Calculated properties

binary-encounter-Bethe (BEB) theory on G0W0 levels//ωB97X-D3(BJ) gives gaseous RhCp(cod) (name: (1,5-cyclooctadiene)(cyclopentadienyl)rhodium) (remark: not checked against measurements) a total electron-impact ionization cross section Q_ion(8 eV) of 0.279 Å², a total electron-impact ionization cross section Q_ion(10 eV) of 1.81 Å², a total electron-impact ionization cross section Q_ion(12 eV) of 4.23 Å², a total electron-impact ionization cross section Q_ion(15 eV) of 9.25 Å², a total electron-impact ionization cross section Q_ion(20 eV) of 18.3 Å² and a total electron-impact ionization cross section Q_ion(30 eV) of 31.0 Å². binary-encounter-Bethe (BEB) theory on G0W0 levels//ωB97X-D3(BJ) gives gaseous Al(NMe3) (name: (trimethylamine)aluminium) (remark: not checked against measurements) a total electron-impact ionization cross section Q_ion(8 eV) of 2.41 Å², a total electron-impact ionization cross section Q_ion(10 eV) of 3.88 Å², a total electron-impact ionization cross section Q_ion(12 eV) of 5.09 Å², a total electron-impact ionization cross section Q_ion(15 eV) of 6.74 Å², a total electron-impact ionization cross section Q_ion(20 eV) of 9.84 Å² and a total electron-impact ionization cross section Q_ion(30 eV) of 13.9 Å². binary-encounter-Bethe (BEB) theory on G0W0 levels//ωB97X-D3(BJ) predicts that gaseous RhCp(CO)(PH3) (name: carbonyl(cyclopentadienyl)(phosphine)rhodium) (remark: not checked against measurements) has a total electron-impact ionization cross section Q_ion(8 eV) of 0.291 Å², a total electron-impact ionization cross section Q_ion(10 eV) of 1.40 Å², a total electron-impact ionization cross section Q_ion(12 eV) of 3.02 Å², a total electron-impact ionization cross section Q_ion(15 eV) of 5.96 Å², a total electron-impact ionization cross section Q_ion(20 eV) of 11.7 Å² and a total electron-impact ionization cross section Q_ion(30 eV) of 19.9 Å². binary-encounter-Bethe (BEB) theory on Hartree-Fock orbitals with an ωB97M-V threshold predicts that gaseous HfF(NH3) (name: amminefluorohafnium) (remark: not checked against measurements; its ionization threshold is unsure) has a total electron-impact ionization cross section Q_ion(8 eV) of 1.72 Å², a total electron-impact ionization cross section Q_ion(10 eV) of 3.28 Å², a total electron-impact ionization cross section Q_ion(12 eV) of 4.46 Å² and a total electron-impact ionization cross section Q_ion(15 eV) of 5.68 Å². binary-encounter-Bethe (BEB) theory on G0W0 levels//ωB97X-D3(BJ) predicts that gaseous ZrCp2Me (name: bis(cyclopentadienyl)(methyl)zirconium) (remark: not checked against measurements) has a total electron-impact ionization cross section Q_ion(8 eV) of 0.577 Å², a total electron-impact ionization cross section Q_ion(10 eV) of 1.99 Å², a total electron-impact ionization cross section Q_ion(12 eV) of 4.11 Å², a total electron-impact ionization cross section Q_ion(15 eV) of 8.17 Å², a total electron-impact ionization cross section Q_ion(20 eV) of 15.3 Å² and a total electron-impact ionization cross section Q_ion(30 eV) of 25.3 Å². binary-encounter-Bethe (BEB) theory on G0W0 levels//ωB97X-D3(BJ) gives gaseous HfCl2 (name: hafnium dichloride) (remark: not checked against measurements) a total electron-impact ionization cross section Q_ion(8 eV) of 0.0224 Å², a total electron-impact ionization cross section Q_ion(10 eV) of 0.641 Å², a total electron-impact ionization cross section Q_ion(12 eV) of 1.20 Å², a total electron-impact ionization cross section Q_ion(15 eV) of 3.16 Å², a total electron-impact ionization cross section Q_ion(20 eV) of 6.19 Å² and a total electron-impact ionization cross section Q_ion(30 eV) of 9.64 Å². binary-encounter-Bethe (BEB) theory on G0W0 levels//ωB97X-D3(BJ) predicts that gaseous Fe(CO)4(PH3) (name: tetracarbonyl(phosphine)iron) (remark: not checked against measurements) has a total electron-impact ionization cross section Q_ion(8 eV) of 0.0263 Å², a total electron-impact ionization cross section Q_ion(10 eV) of 0.496 Å², a total electron-impact ionization cross section Q_ion(12 eV) of 1.08 Å², a total electron-impact ionization cross section Q_ion(15 eV) of 2.18 Å², a total electron-impact ionization cross section Q_ion(20 eV) of 5.90 Å² and a total electron-impact ionization cross section Q_ion(30 eV) of 12.2 Å². binary-encounter-Bethe (BEB) theory on G0W0 levels//ωB97X-D3(BJ) predicts that gaseous Zr(O)H (name: hydridooxozirconium) (remark: not checked against measurements) has a total electron-impact ionization cross section Q_ion(8 eV) of 0.207 Å², a total electron-impact ionization cross section Q_ion(10 eV) of 0.605 Å², a total electron-impact ionization cross section Q_ion(12 eV) of 1.31 Å², a total electron-impact ionization cross section Q_ion(15 eV) of 2.73 Å², a total electron-impact ionization cross section Q_ion(20 eV) of 4.49 Å² and a total electron-impact ionization cross section Q_ion(30 eV) of 6.38 Å². binary-encounter-Bethe (BEB) theory on G0W0 levels//ωB97X-D3(BJ) predicts that gaseous Nb(NMe2)3 (name: tris(dimethylamido)niobium) (remark: not checked against measurements) has a total electron-impact ionization cross section Q_ion(8 eV) of 0.758 Å², a total electron-impact ionization cross section Q_ion(10 eV) of 2.39 Å², a total electron-impact ionization cross section Q_ion(12 eV) of 4.22 Å², a total electron-impact ionization cross section Q_ion(15 eV) of 7.66 Å², a total electron-impact ionization cross section Q_ion(20 eV) of 14.9 Å² and a total electron-impact ionization cross section Q_ion(30 eV) of 24.8 Å². binary-encounter-Bethe (BEB) theory on G0W0 levels//ωB97X-D3(BJ) gives gaseous MoCpBr (name: bromo(cyclopentadienyl)molybdenum) (remark: not checked against measurements) a total electron-impact ionization cross section Q_ion(8 eV) of 0.333 Å², a total electron-impact ionization cross section Q_ion(10 eV) of 1.27 Å², a total electron-impact ionization cross section Q_ion(12 eV) of 3.15 Å², a total electron-impact ionization cross section Q_ion(15 eV) of 6.31 Å², a total electron-impact ionization cross section Q_ion(20 eV) of 11.3 Å² and a total electron-impact ionization cross section Q_ion(30 eV) of 17.7 Å². binary-encounter-Bethe (BEB) theory on G0W0 levels//ωB97X-D3(BJ) gives gaseous Rh(CO)(CNMe) (name: carbonyl(methyl isocyanide)rhodium) (remark: not checked against measurements) a total electron-impact ionization cross section Q_ion(8 eV) of 0.275 Å², a total electron-impact ionization cross section Q_ion(10 eV) of 1.43 Å², a total electron-impact ionization cross section Q_ion(12 eV) of 2.65 Å², a total electron-impact ionization cross section Q_ion(15 eV) of 4.47 Å², a total electron-impact ionization cross section Q_ion(20 eV) of 7.85 Å² and a total electron-impact ionization cross section Q_ion(30 eV) of 12.7 Å².